| Crystal | Space group | System | Functional | Remark | Result |
|---|---|---|---|---|---|
| GaAl7N8 | Cm, No. 8 | Cr at the Ga position, chemically ordered alloy | DD-RSH-CAM | a charge may not be stable; this method missed its lab check | lowest thermodynamically stable charge state -2 e |
| isolated neutral Mg–Co diatomic system | - | lowest electronic state found, relative to the separated-atom limit | scalar-relativistic ωB97M-V | not checked against measurements | V(r = 0.15 Å) 10956.3 eV; V(r = 0.2 Å) 6250.0 eV; V(r = 0.25 Å) 3968.3 eV; V(r = 0.3 Å) 2644.2 eV; V(r = 0.35 Å) 1776.6 eV; V(r = 0.4 Å) 1228.9 eV |
| acetic acid-induced Ga–O scission in Ga(OH)2(H2O)-OGa(OH)2(H2O) (a cluster mimicking Ga2O3) in aqueous medium | - | 1 M etchant, 3 more waters treated explicitly, bond from the metal to the incoming group forms first | ωB97M-V/C-PCM//B3LYP-D4 | this method missed its lab check; the change with temperature is unreliable; the metal has fewer neighbors than in many solids, so may react far more easily than its film; the metal may hold too few waters; ωB97M-V's barriers on metals are below measured ones; forms with a further bridge, which can be much lower, were left out | log10 of the per-bond transition state theory rate in s⁻¹ at 80 °C in 1 M etchant 6.9 |
| Zn in place of one Al atom 4.7 Å below the Al(111) surface | - | - | BEEF-vdW on rescaled rev-vdW-DF2 geometries | the same calculation in rev-vdW-DF2 missed its lab check on pure metals | reaction energy ΔE for host + Zn(s) → Zn-substituted host + Al(s) 0.14 eV |
| monoclinic hafnium(IV) oxide | - | Sn-C pair (Sn_Hf–C_O), charge +2, at a 3-fold site of O, C1 symmetry, local vibrational mode: the 2nd highest of 3 | HSE06 at r²SCAN's lattice | its lab check passed, but had no case like this | harmonic vibrational frequency 1007 cm^-1 |
| the aqueous conversion of [NbO(C2H3O2)(OH)3(H2O)]⁻ (distorted octahedral, singlet, ligand bound by 1 carboxyl O) to [NbO(C2H3O2)(OH)3]⁻ (octahedral, singlet, ligand bound by 2 carboxyl O) | - | balanced by liquid water; ligand, in any protonation state: acetate | ωB97M-V/SMD//B3LYP-D4 with no outer waters | not checked against measurements | ΔG⦵ at 25 °C -5.5 kJ mol⁻¹ |
| atomic O adsorbed on Ru(0001) precovered with 1.3 PhEt per nm² | - | 1.59 nm² cell, PhEt: ethylbenzene | RPBE//rev-vdW-DF2 | the same calculation in rev-vdW-DF2 missed its lab check on clean surfaces; the clean surface's cell may differ in width | adsorption energy difference from the bare surface (positive if weaker) -0.03 eV |
| (2×2)-O_fcc/Ir(111) at θ_O = 0.25 | - | Si atom (bonded to 4 C) of intact adsorbed SiMe4, adsorbate coverage of 0.98 per nm² | RPBE ΔSCF on r²SCAN+rVV10 geometries | not checked against measurements | core-level Si 2p3/2 binding-energy shift (relative to Si bonded to 4 C in gaseous SiMe4, after adding the adsorbate-free surface's work function) -0.45 eV |
| gas-phase DEA pathway from Al(O2CH)2 to the fragment anion O2CH⁻ and its neutral counterpart Al(O2CH) | - | - | ωB97M-V//ωB97X-D3(BJ) | not checked against measurements | 0 K thermochemical threshold energy 0.21 eV |
| gas-phase reaction Rh(C2H4)2Cp → Rh(C2H4)2 + Cp | - | - | CCSD(T)//PBE0-D3(BJ) | not checked against measurements | heat of reaction, ΔH, at 298 K 368.5 kJ mol⁻¹ |
| Ge-O bond breaking by HF2⁻(aq) in SiGe modeled as a GeH2(SiH3)-OH cluster | - | explicit solvation by 3 further H2O, 1 mol dm⁻³ etchant, by an associative mechanism | ωB97M-V/SMD//B3LYP-D4 | this method missed its lab check; no saddle was found, so a constrained structure stands in for it | ΔE_elec of TS1 (Ge-F formation) vs. separated reactants -3.9 kJ mol⁻¹; electronic energy of the third transition state (Ge–O bond breaking) with respect to the separated reactants -30.0 kJ mol⁻¹ |
| hexagonal lanthanum sesquioxide | - | vacancy-N pair (V_O–N_O), net charge -1, on 6-fold O (O–La distance 2.73 Å) and 4-fold O (O–La distances 2.37 to 2.45 Å) sites | r2SCAN | leaves out electrons in basins with no nucleus | average partial charge from Bader analysis of 2 lanthanum atoms 2.0 Å away from the defect center 1.88 e; Bader atomic charge at a single La site (distance to defect centre: 2.9 Å) 1.94 e; average partial charge from Bader analysis of 2 oxygen atoms 3.2 Å away from the defect center -1.38 e; Bader atomic charge at a single O site (distance to defect centre: 3.3 Å) -1.44 e; Bader atomic charge at a single La site (distance to defect centre: 3.4 Å) 2.01 e; Bader atomic charge at a single La site (distance to defect centre: 3.5 Å) 1.91 e |
| interstitial H in amorphous In-Zn-O with an In/Zn atomic ratio of 5/1 | - | sample mean, EF at the conduction-band edge, referenced to ½H2 | r2SCAN | a learned potential made the glass; the activation energy is too high, to judge by measurements | formation plus migration energy for long-range diffusion, from the lowest-energy site, charge state +1 -0.48 eV |
| elementary step Rh(acac)(CO)* → Rh(CO)* + acac* over Rh(111) | - | acac: acetylacetonate | harmonic transition-state theory on r²SCAN+rVV10//rev-vdW-DF2 | the same calculation in rev-vdW-DF2 missed its lab check on barriers; the slab's lower magnetic state isn't used | base-10 logarithm of the forward reaction rate constant in s⁻¹ at 200 °C 3.5; base-10 logarithm of the forward reaction rate constant in s⁻¹ at 300 °C 5.3; base-10 logarithm of the forward reaction rate constant in s⁻¹ at 400 °C 6.6; log10(k_rev/s⁻¹) at 300 °C, per site at unit coverages 9.6 |
| clean Cu(111) | - | reaction PhPO3H2 → C6H6O3P* + H* (by O-H scission; PhPO3H2 = phenylphosphonic acid), 0.88 nm² supercell | r²SCAN+rVV10 | this method missed its lab check on barriers | activation energy Ea referenced to the adsorbed state 0.50 eV; ETS relative to the separated reactants -0.93 eV |
| gas-phase dissociative electron attachment e⁻ + BMe2(NEtMe) → BMe2 + NEtMe⁻ | - | - | PBE0-D3(BJ)//ωB97X-D3(BJ) | not checked against measurements | 0 K thermochemical threshold energy 4.56 eV |
| gas-phase ligand exchange Ir(MeCp)(cod) + Al(CH3)3 → Ir(CH3)(cod) + Al(MeCp)(CH3)2 | - | cod: 1,5-cyclooctadiene | PW6B95-D3(BJ)//ωB97X-D3(BJ) | not checked against measurements; the saddle lies below the separated products; part of the path wasn't followed, so the barrier may be higher | enthalpy barrier at 298 K with respect to the free reactants on the singlet potential energy surface 32.7 kJ mol⁻¹ |
| aqueous half-reaction [Cu(CH2N5)(H2O)5]⁺ + e⁻ ⇌ [Cu(CH2N5)(H2O)] + 4 H2O | - | ligand, in any protonation state: 5-aminotetrazolate | PBE0-D3(BJ)/SMD//B3LYP-D4 with no outer waters and a literature proton hydration energy | the same calculation in ωB97M-V/SMD missed its lab check; the method's mean absolute error on like measurements is 0.38 V | standard half-cell reduction potential versus SHE 0.66 V |
| compacted amorphous SiO2 | - | one NO molecule, most stable site in a single supercell, center 2.82 Å from the nearest unperturbed host atom, shortest guest–host distance d(N–O) = 2.65 Å, static | r²SCAN+rVV10 | the glass is a bond-switching model; the search can miss sites where the gas takes an electron or reacts | largest harmonic wavenumber of the guest species with the host immobilized 1980 cm^-1; 2nd highest harmonic frequency of the guest (host atoms fixed) 210 cm^-1; rigid-host harmonic frequency ω of guest mode 3 (in descending order of frequency) 160 cm^-1; guest harm. vib. freq. (4th highest, glass fixed) 140 cm^-1; guest harm. vib. freq. (5th highest, glass fixed) 120 cm^-1; guest harm. vib. freq. (6th highest, glass fixed) 90 cm^-1 |
| interstitial H in amorphous In-Zn-O with an In/Zn atomic ratio of 1/1 | - | simulation cell of 162 atoms, sample ID 3, Fermi level at the conduction band bottom, energies vs. ½H2 | HSE06 | a learned potential made the glass; not checked against measurements; includes a lasting rearrangement of the glass | energy of formation at the most favourable site as a hydroxyl group with two neighbouring trapped electrons (charge -1) 0.79 eV |
| reaction Sc(acac)3* → Sc(CH3C(O)CHC(CH2)O)(acac)2* + H* on Al/Sc-terminated Al3Sc(111) | - | acac: acetylacetonate | rev-vdW-DF2 | this method missed its lab check | barrier height from the adsorbed reactant to the transition state 0.70 eV; energy of the activated complex relative to the reactant in the gas phase -2.22 eV |
| gaseous HfCp(OMe)3 | - | name: (cyclopentadienyl)trimethoxohafnium | ωB97M-V//ωB97X-D3(BJ) | not checked against measurements; the ion is at best metastable | EA (adiabatic) -0.82 eV; first VDE of the corresponding monoanion 0.73 eV |
| the gas-phase dissociative electron attachment e⁻ + Hf(vinyl)(OMe)3 → Hf(OMe)3 + C2H3⁻ | - | - | ωB97M-V//ωB97X-D3(BJ) | not checked against measurements | 0 K thermochemical threshold energy 3.08 eV |
| aqueous conversion of [NbO(O2)(OH)(H2O)3] (distorted pentagonal bipyramidal, singlet, ligand bound by 2 O) to [Nb(O2)(OH)3(H2O)] (trigonal prismatic, singlet, ligand bound by 2 O) | - | balanced by liquid water; ligand, in any protonation state: peroxide | PBE0-D3(BJ)/SMD//B3LYP-D4 with no outer waters | not checked against measurements | ΔG⦵ at 25 °C -14.9 kJ mol⁻¹ |
| gaseous Ga(CF3)2⁺ | - | singlet, cation of: bis(trifluoromethyl)gallium | ωB97X-D3(BJ) | - | central atom–ligand distance d(Ga–C) 2.046 Å; angle between two Ga–C bonds 180 ° |
| product complex of the gas-phase protolysis Nb((CH3)3CN)(N(CH3)2)3 + HCl → Nb((CH3)3CN)(N(CH3)2)2Cl + HN(CH3)2 | - | singlet state | PW6B95-D3(BJ)//ωB97X-D3(BJ) | not checked against measurements | ΔH_298 with respect to the isolated reactants -154.0 kJ mol⁻¹ |
| 3C-SiC | F-43m | Ni on C's site, charge +2, Ni relaxed off the site, like an interstitial beside a vacancy, no free-carrier scattering, 1e20 defects/cm³ | HSE06 (partly with r²SCAN force constants) + T-matrix and Boltzmann transport | the same calculation in r2SCAN missed its lab check on dopants that give free carriers; the defect's scattering is probably a little low; from a small supercell, whose images affect the defect strongly | average inverse relaxation time for phonon-defect scattering at 2 THz (force-constant change ΔK only) 0.56 ns⁻¹; average inverse relaxation time for phonon-defect scattering at 3 THz (force-constant change ΔK only) 4.6 ns⁻¹; average inverse relaxation time for phonon-defect scattering at 4 THz (force-constant change ΔK only) 43 ns⁻¹; average inverse relaxation time for phonon-defect scattering at 6 THz (force-constant change ΔK only) 94 ns⁻¹; average inverse relaxation time for phonon-defect scattering at 8 THz (force-constant change ΔK only) 160 ns⁻¹; average inverse relaxation time for phonon-defect scattering at 12 THz (force-constant change ΔK only) 130 ns⁻¹ |
| gas-phase dissociative ionization e⁻ + GeCl3(dmp) → GeCl3⁺ + dmp + 2 e⁻ | - | dmp: 3-dimethylaminopropyl | B2GP-PLYP-D3(BJ)//ωB97X-D3(BJ) | not checked against measurements | 0 K thermochemical threshold energy 11.92 eV |
| free-standing (-111) slab of monoclinic (P21/c) Hf0.5Zr0.5O2 with 2 cation layers | - | 44 Å² in-plane cell with alternate Hf and Zr layers, 4 O replaced by 4 × 2 F at each of the two surfaces | r²SCAN+rVV10 | not checked against measurements; it may have no barrier to the lower form; only metastable; the k-mesh can miss a band edge | IE (higher-E_vac face) 10.13 eV; depth of the valence band maximum below the lower of the two surface vacuum levels 9.58 eV; higher-vacuum-level-side electron affinity 5.14 eV; electron affinity (E_vac − EC), lower-E_vac surface 4.59 eV; computed band gap Eg (counting any surface states) 4.99 eV |
| splitting of a free, rearranged BOCl2⁺ ion into neutral BCl2 and a singly charged oxygen cation | - | - | ωB97M-V//ωB97X-D3(BJ) | not checked against measurements; unsure, as CCSD(T) disagrees | reaction energy for dissociation at 0 K 9.19 eV |
| amorphous-phase InGaZnO4 | - | O atom (bonded to 1 In, 1 Ga and 2 Zn; 2.76 Å from the defect) at an O vacancy (charge +2; the missing O was bonded to 1 In, 2 Ga and 1 Zn; nearest metals In at 2.3 Å, Zn at 2.3 Å, Ga at 2.4 Å, Ga at 2.7 Å and Ga at 2.9 Å) | LAK on r²SCAN geometries | such values missed their lab check; a learned potential made the glass; includes a lasting rearrangement of the glass | ¹⁷O quadrupole coupling C_Q (eQV_zz/h) 1.42 MHz |
| a-InGaZnO (In:Ga:Zn = 1:2:1) | - | nearest metal to an H on metal at interstitial H (charge -1) | r2SCAN | such values missed their lab check; a learned potential made the glass; most sites include a lasting rearrangement of the glass; most sites probably have a lower form | mean abs(C_Q) of ⁶⁷Zn for 8 sites with Zn as that atom 23.4 MHz; smallest magnitude of C_Q = e²qQ/h for ⁶⁷Zn among 8 sites where the species is Zn 12.5 MHz; largest absolute ⁶⁷Zn quadrupole coupling constant C_Q among 8 sites occupied by Zn 36.1 MHz; site-to-site variation in the absolute ⁶⁷Zn quadrupole coupling constant C_Q (1σ, 8 zinc sites) 7.7 MHz; ⁷¹Ga nuclear quadrupole coupling constant C_Q (mean absolute value, 5 sites with Ga in that position) 20.5 MHz; smallest magnitude of the ⁷¹Ga quadrupole coupling constant C_Q over 5 sites where the metal is Ga 9.1 MHz |